First-principles data

1. SiH3N(CH3)2 adsorbed on Si-terminated IrSi(011) (axes b < a < c) precovered with 3.8 N(CH3)2 per nm², A = 1.57 nm²: rev-vdW-DF2 (remark: the layer rearranges into a higher form than its reference, and a lower one may exist; it may split as it lands) shortest N-Si distance (adsorbate N, surface Si) 2.01 Å, C–N bond length in the adsorbate 1.49 Å, N–Si bond length in the adsorbate 1.83 Å, longest intra-adsorbate Si-H bond length 1.50 Å
2. SiH2N(CH3)2 on the mixed cobalt/silicon-terminated CoSi2 (110) surface: rev-vdW-DF2 shortest N-Si distance (adsorbate N, surface Si) 2.02 Å, shortest Si-Co distance (adsorbate Si, surface Co) 2.23 Å, shortest Si(adsorbate)–Si(surface) bond length 2.77 Å, C–N bond length in the adsorbate 1.48 Å, N–Si bond length in the adsorbate 1.91 Å, Si–H bond length in the adsorbate 1.50 Å